macedonite (lead titanate), Sb_Ti, +2% biaxial strain in the (001) plane, 1/8 doping by HSEsol (remark: doubtful) => total magnetic moment per cell 1 μ_B
Al3 As1 Ga2 P4 (Cm, no. 8), Pb_Al (site 2 of 3), 1 in every 9 substituted by r²SCAN (remark: doubtful) => total magnetic moment per cell 0.127 μ_B, highest spin moment of any atom 0.015 μ_B
Ba2 Hf1 O6 Zr1 (P4/mmm, no. 123), In_Hf, 1 in every 4 substituted by PBE (remark: doubtful) => total magnetic moment per cell 0.471 μ_B, highest spin moment of any atom 0.022 μ_B
F2 I2 K1 Y1 (R3m, no. 160), Te_I (6-fold site), 1 in every 8 substituted by PBE+D3(BJ) (remark: doubtful: the moment doesn't fit the electron count, so bands are partly filled on this k-mesh) => total magnetic moment per cell 0.556 μ_B, highest spin moment of any atom 0.119 μ_B
zircon (ZrSiO4), Cl_O, 1 in every 24 substituted by PBE (remark: doubtful) => total magnetic moment per cell 0.998 μ_B
cadmium iodide, Tl_Cd in a sheet, 1 in every 12 substituted by rSCAN => total magnetic moment per cell 1 μ_B, highest spin moment of any atom 0.222 μ_B
rock-salt gallium nitride, N_i (q = 0), 32 atoms per supercell by r²SCAN => total magnetic moment per cell 1 μ_B, highest spin moment of any atom 0.113 μ_B
2H-WSe2 (P63/mmc), In substituting for W, 1 in 8 by r2SCAN+rVV10 (remark: doubtful) => total magnetic moment per cell 0.911 μ_B